First-principles data

crystal; space group; theory; calculated VBM–CBM gap [eV]
AlPdAu6; I4/mmm; DFT-PBEsol; 0.00
ZrIr2Zn; Fm-3m; hybrid DFT (HSE06); 0.00
ordered InCl0.4Br0.6; C2/m; DFT (r2SCAN); 1.44
HfAuAl; F-43m; hybrid DFT (HSE06); 0.98